Computed values

H interstitial near the SiO2/Si(001) interface (model 3), 8.3 Å into the Si from interface 1, bonded to 2 Si at charge +1, bonded to 1 Si at charge -1
functional: HSE06
remark: one site in one model; this method missed its lab check; includes rebonding
total mass-weighted displacement, +1/-1: 4.8 amu^½ Å

N at the coincidence interface of Ir(111) with N-terminated wurtzite AlN(000-1), one solute atom per 0.77 nm², matched at 4:3 surface cells, rotated by 30°, AlN strained by 1% and 1%
functional: r2SCAN
remark: not checked against measurements; an idealized interface, with no sites tried inside the AlN
EFS^seg, bulk Ir interstitial site to Ir fracture surface (negative if bound): -4.47 eV

CH2 on Ir(111) precovered with 0.25 ML O in fcc sites, (2×2) cell, coverage 0.98 per nm², intact
functional: r2SCAN+rVV10
remark: partly dissociated, with a bond stretched by over 18%; at best metastable, as a reacted form is lower in r2SCAN+rVV10
min. d(C–Ir), adsorbate C to surface Ir: 2.01 Å
min. d(H–Ir), adsorbate H to surface Ir: 1.74 Å
maximum change in C–H bond length upon adsorption: 0.204 Å

amorphous In-Ga oxide (In:Ga = 1:5), O atom (bonded to 3 Ga; 3.42 Å from the defect) at interstitial H (charge -1; as a hydroxyl; nearest metals Ga at 2.6 Å, Ga at 2.6 Å, In at 2.8 Å, Ga at 3.1 Å and Ga at 3.1 Å)
functional: LAK on r2SCAN geometries
remark: such values missed their lab check; a learned potential made the glass; metals trap two of the electrons, and in HSE06 such forms are almost never as stable as charge +1
oxygen-17 quadrupolar coupling C_Q: 4.78 MHz

product complex of the gas-phase silylation Cu(dmap)2 + SiH4 → Cu(SiH3)(dmap) + Hdmap, doublet; Hdmap: 1-dimethylamino-2-propanol, dmap: 1-dimethylamino-2-propoxide
functional: ωB97M-V//ωB97X-D3(BJ)
remark: not checked against measurements
H − H(separated reactants) at 298 K: 18.8 kJ/mol

C in Fd-3m, under a constant hydrostatic pressure of 4 GPa, in tension along [100], other stresses relaxed, stress and strain counted from the hydrostatic state
functional: r2SCAN
separation of the neighboring carbon atoms pulled apart most under tensile loading to 12.5% strain: 1.598 Å
separation of the neighboring carbon atoms pulled apart most under tensile loading to 15% strain: 1.613 Å
separation of the neighboring carbon atoms pulled apart most under tensile loading to 17.5% strain: 1.628 Å
separation of the neighboring carbon atoms pulled apart most under tensile loading to 20% strain: 1.645 Å
separation of the neighboring carbon atoms pulled apart most under tensile loading to 22.5% strain: 1.662 Å
separation of the neighboring carbon atoms pulled apart most under tensile loading to 25% strain: 1.679 Å

amorphous Al2O3 with 7.2 OH per nm², F atom (bonded to Mo, and to Al of the surface) of intact adsorbed MoF6, coverage 0.90 per nm²
functional: r2SCAN+rVV10
remark: one small patch, and a learned potential made the glass; the surface is metastable, as it has a lower form; includes a rearrangement of the slab; at best metastable, as a reacted form is lower; a bond of the surface opens
fluorine–molybdenum bond length: 2.12 Å
F–Al bond length to the surface: 1.83 Å
vertical position with respect to the top non-H surface atom prior to adsorption: -0.6 Å

monoclinic HfO2 in P21/c, no. 14, nearest-neighbor N(i)–Sn(Hf) pair, charge -1, on the O site with 3 Hf at 2.04 to 2.14 Å, atom: N with 1 O at 1.45 Å, 1 Sn at 2.06 Å and 2 Hf at 2.12 to 2.22 Å, part of the defect
functional: r2SCAN ΔSCF
remark: such values missed their lab check
ΔEB(N 1s) relative to N_O (q = -1): 2.32 eV
N 1s initial-state CLS vs. N_O (q = -1): 2.13 eV
final-state contribution to the N 1s core-level shift relative to N on the O site in charge state -1: 0.19 eV

the gas-phase reaction Sn(NMe2)(OH)3 → Sn(NMe2)(OH)2 + OH
functional: a collision-limit estimate on ωB97M-V//PBE0-D3(BJ)
remark: not checked against measurements; unsure, as CCSD(T) disagrees
log10(k∞,max/s⁻¹) at 200 °C: -21.5
log10(k∞,max/s⁻¹) at 300 °C: -14.6
log10(k∞,max/s⁻¹) at 400 °C: -9.7

Pt(C2H5)(acac) + Zn(C2H5)(acac) product channel of the gas-phase Pt(acac)2 + Zn(C2H5)2 reaction, acac: acetylacetonate
functional: PW6B95-D3(BJ)//ωB97X-D3(BJ)
remark: not checked against measurements; a species has a lower, rearranged form
ΔH_rxn at 298 K: -30.4 kJ/mol

free-standing ZrO2 slab (parent phase: polar orthorhombic Pca21, orientation: (111), cation layers: 5), polar axis c, with 4 HF taken up on each face per 46 Å² cell
functional: r2SCAN+rVV10
remark: not checked against measurements; some molecules are loosely bound and turn easily; sensitive to the arrangement of H
E_vac(P+ face) − E_vac(P− face): -2.27 eV
IE shift vs. bare film (from bulk Ev, avg. of both faces): 0.27 eV

CH3C(CH)CHC(CH2)CH3 on the (10-15) surface of ruthenium
functional: rev-vdW-DF2
minimum bond length from adsorbed-species carbon to surface ruthenium: 2.10 Å
minimum bond length from adsorbed-species hydrogen to surface ruthenium: 1.78 Å
adsorbate C–H bond length: 1.24 Å
longest C-C bond length in the adsorbate: 1.52 Å